Simulation summary

- Cd2ZnSe3 [No. 156]: DFT (r2SCAN) shear modulus (Hill average) 18.19 GPa, Young's modulus (Hill average) 49.18 GPa, elastic constant C11 82.03 GPa, elastic constant C12 40.70 GPa, elastic constant C13 38.54 GPa
- Ge7S5SeTe [No. 160]: MACE-MPA-0 (machine-learned potential) shear modulus (Hill average) 15.81 GPa, Young's modulus (Hill average) 41.34 GPa, elastic constant C11 80.45 GPa, elastic constant C12 29.07 GPa, elastic constant C13 29.23 GPa, elastic constant C33 30.90 GPa
- Ag4InBi [F-43m]: DFT-PBEsol (remark: doubtful) shear modulus (Hill average) 18.81 GPa, Young's modulus (Hill average) 52.64 GPa, elastic constant C11 104.9 GPa, elastic constant C44 23.74 GPa, Poisson's ratio (Hill average) 0.399, longitudinal speed of sound in a polycrystal 3.288 km/s
- Sc2PtGa [No. 123]: DFT-PBEsol (remark: doubtful: differences from other cells or methods may come from unequal k-meshes, smearings or other settings) shear modulus (Hill average) 47.36 GPa, Young's modulus (Hill average) 124.5 GPa, elastic constant C11 154.2 GPa, elastic constant C12 109.5 GPa, elastic constant C13 84.53 GPa, elastic constant C33 146.8 GPa
- In2BiSbO8 [No. 71]: DFT (r2SCAN) shear modulus (Hill average) 71.88 GPa, Young's modulus (Hill average) 189.2 GPa, Poisson's ratio (Hill average) 0.317, longitudinal speed of sound in a polycrystal 6.012 km/s, transverse speed of sound in a polycrystal 3.115 km/s
- MgCd2Zn2O5 [P1]: SevenNet-0 (machine-learned potential) shear modulus (Hill average) 30.70 GPa, Young's modulus (Hill average) 84.20 GPa, Poisson's ratio (Hill average) 0.371, longitudinal speed of sound in a polycrystal 5.260 km/s, transverse speed of sound in a polycrystal 2.378 km/s, elastic Debye temperature 330.7 K
- CdI2-type SiS2: optB88-vdW shear modulus (Hill average) 32.75 GPa, Young's modulus (Hill average) 80.24 GPa, elastic constant C11 197.8 GPa, elastic constant C12 44.30 GPa, elastic constant C13 10.96 GPa
- Fe4CoNi3 [No. 123]: EAM (force field) shear modulus (Hill average) 49.82 GPa, Young's modulus (Hill average) 133.6 GPa, elastic constant C11 255.2 GPa, elastic constant C12 37.12 GPa, elastic constant C13 125.8 GPa, elastic constant C33 169.3 GPa
- Lu6O6SeS2 [P-31m]: DFT-PBEsol shear modulus (Hill average) 72.73 GPa, Young's modulus (Hill average) 184.5 GPa, elastic constant C11 222.8 GPa, elastic constant C12 97.67 GPa, elastic constant C13 83.19 GPa
- Fe2AgGa3 [P4/mmm]: MACE-MPA-0 (machine-learned potential) (remark: doubtful: it relaxed to a cell whose proportions differ from the given one's by over 8%) shear modulus (Hill average) 23.84 GPa, Young's modulus (Hill average) 66.44 GPa, elastic constant C11 114.9 GPa, elastic constant C12 94.18 GPa, elastic constant C13 98.76 GPa, elastic constant C33 124.2 GPa
- SrMg2As2O8 [No. 148]: SevenNet-0 (machine-learned potential) shear modulus (Hill average) 34.45 GPa, Young's modulus (Hill average) 84.87 GPa, elastic constant C11 158.4 GPa, elastic constant C12 64.06 GPa, elastic constant C13 26.75 GPa, elastic constant C33 41.88 GPa
- PbMgSSe [No. 160], ordered R3m structure with 25% unlike-atom pairs: SevenNet-0 (machine-learned potential) shear modulus (Hill average) 23.90 GPa, Young's modulus (Hill average) 63.04 GPa, highest zone-centre vibration of the computed cell 288.6 cm⁻¹, energy relative to the R-3m order -0.334 meV/atom, Poisson's ratio (Hill average) 0.319, longitudinal speed of sound in a polycrystal 3.871 km/s
- NaBa2O6At [No. 225]: DFT-PBEsol shear modulus (Hill average) 47.79 GPa, Young's modulus (Hill average) 119.7 GPa, elastic constant C11 154.8 GPa, elastic constant C12 43.34 GPa, elastic constant C44 43.14 GPa
- Fe2Au6Ag [No. 12]: MACE-MPA-0 (machine-learned potential) shear modulus (Hill average) 29.71 GPa, Young's modulus (Hill average) 82.59 GPa, Poisson's ratio (Hill average) 0.390, longitudinal speed of sound in a polycrystal 3.275 km/s, transverse speed of sound in a polycrystal 1.391 km/s, elastic Debye temperature 182.7 K
- ScWCr [No. 74]: MACE-MPA-0 (machine-learned potential) shear modulus (Hill average) 55.50 GPa, Young's modulus (Hill average) 147.3 GPa, Poisson's ratio (Hill average) 0.327, longitudinal speed of sound in a polycrystal 4.820 km/s, transverse speed of sound in a polycrystal 2.442 km/s, elastic Debye temperature 318.9 K
- Cd3HgS2Se2 [R3m]: DFT-PBEsol shear modulus (Hill average) 15.95 GPa, Young's modulus (Hill average) 43.73 GPa, elastic constant C11 83.11 GPa, elastic constant C12 45.28 GPa, elastic constant C13 40.29 GPa
- CdMn2SSe2 [No. 44]: MACE-MPA-0 (machine-learned potential) (remark: not the ground state) shear modulus (Hill average) 12.42 GPa, Young's modulus (Hill average) 34.04 GPa, Poisson's ratio (Hill average) 0.371, longitudinal speed of sound in a polycrystal 3.740 km/s, transverse speed of sound in a polycrystal 1.694 km/s, elastic Debye temperature 191.0 K
- Ca2CdO3 [No. 71], at the lattice parameters of Ca2MgO3: DFT (r2SCAN) shear modulus (Hill average) 84.51 GPa, Young's modulus (Hill average) 219.5 GPa, Poisson's ratio (Hill average) 0.299, longitudinal speed of sound in a polycrystal 7.390 km/s, transverse speed of sound in a polycrystal 3.959 km/s
- Ir2AlGa [No. 225]: DFT (r2SCAN) shear modulus (Hill average) 74.43 GPa, Young's modulus (Hill average) 203.3 GPa, elastic constant C11 303.6 GPa, elastic constant C12 226.6 GPa, elastic constant C44 115.5 GPa, Poisson's ratio (Hill average) 0.366
- Ti4W5 [No. 139]: MACE-MPA-0 (machine-learned potential) shear modulus (Hill average) 64.20 GPa, Young's modulus (Hill average) 173.7 GPa, elastic constant C11 293.9 GPa, elastic constant C12 155.3 GPa, elastic constant C13 138.0 GPa, elastic constant C33 320.7 GPa
- CrNi3 [No. 59]: PET-OMat-S (machine-learned potential) shear modulus (Hill average) 92.59 GPa, Young's modulus (Hill average) 237.2 GPa, Poisson's ratio (Hill average) 0.281, longitudinal speed of sound in a polycrystal 5.913 km/s, transverse speed of sound in a polycrystal 3.263 km/s, elastic Debye temperature 488.4 K
- InGa3SbAs3 [No. 1]: DFT (r2SCAN) shear modulus (Hill average) 37.89 GPa, Young's modulus (Hill average) 94.52 GPa, Poisson's ratio (Hill average) 0.247, Vickers hardness (empirical estimate) 5.721 GPa, longitudinal speed of sound in a polycrystal 4.558 km/s
- NbRuAl [No. 38]: PET-MAD-S 1.6 (machine-learned potential) shear modulus (Hill average) 72.24 GPa, Young's modulus (Hill average) 191.6 GPa, Poisson's ratio (Hill average) 0.326, longitudinal speed of sound in a polycrystal 5.945 km/s, transverse speed of sound in a polycrystal 3.021 km/s, elastic Debye temperature 404.7 K
- PdV2AsTe [No. 11]: SevenNet-0 (machine-learned potential) shear modulus (Hill average) 27.26 GPa, Young's modulus (Hill average) 73.80 GPa, Poisson's ratio (Hill average) 0.353, longitudinal speed of sound in a polycrystal 4.046 km/s, transverse speed of sound in a polycrystal 1.927 km/s, elastic Debye temperature 243.6 K
- HfV2N [No. 129]: PET-OMat-S (machine-learned potential) (remark: doubtful: the cell is unstable against strain in DFT) shear modulus (Hill average) 81.47 GPa, Young's modulus (Hill average) 215.3 GPa, elastic constant C11 332.6 GPa, elastic constant C12 157.0 GPa, elastic constant C13 128.1 GPa, elastic constant C33 319.4 GPa
- Al5P2Bi3 [No. 44]: MACE-MPA-0 (machine-learned potential) shear modulus (Hill average) 21.75 GPa, Young's modulus (Hill average) 58.14 GPa, Poisson's ratio (Hill average) 0.337, longitudinal speed of sound in a polycrystal 4.192 km/s, transverse speed of sound in a polycrystal 2.081 km/s, elastic Debye temperature 231.1 K
- C2H16Ga9N [P21]: rVV10 shear modulus (Hill average) 3.85 GPa, Young's modulus (Hill average) 10.23 GPa, Poisson's ratio (Hill average) 0.330
- AgCu3Au3 [No. 107]: EAM (force field) shear modulus (Hill average) 33.59 GPa, Young's modulus (Hill average) 93.08 GPa, elastic constant C11 175.6 GPa, elastic constant C12 103.7 GPa, elastic constant C13 128.1 GPa, elastic constant C33 147.1 GPa
- Nb7Mn [No. 139]: PET-OMat-S (machine-learned potential) shear modulus (Hill average) 15.82 GPa, Young's modulus (Hill average) 46.11 GPa, elastic constant C11 199.1 GPa, elastic constant C12 190.1 GPa, elastic constant C13 145.9 GPa, elastic constant C33 243.5 GPa
- MgCd5S3Te3 [No. 156]: PET-OMAD-S (machine-learned potential) shear modulus (Hill average) 11.20 GPa, Young's modulus (Hill average) 31.11 GPa, elastic constant C11 65.24 GPa, elastic constant C12 39.46 GPa, elastic constant C13 32.37 GPa, elastic constant C33 80.59 GPa
- Ba3SiI2 [Immm]: PET-MAD-S 1.6 (machine-learned potential) shear modulus (Hill average) 11.56 GPa, Young's modulus (Hill average) 29.09 GPa, Poisson's ratio (Hill average) 0.258, longitudinal speed of sound in a polycrystal 2.844 km/s, transverse speed of sound in a polycrystal 1.625 km/s, elastic Debye temperature 152.5 K
- InTaNi2 [P4/mmm], on the lattice of AlTaNi2: PET-OMat-S (machine-learned potential) shear modulus (Hill average) 68.25 GPa, Young's modulus (Hill average) 189.1 GPa, elastic constant C11 311.0 GPa, elastic constant C12 239.3 GPa, elastic constant C13 264.2 GPa, elastic constant C33 320.9 GPa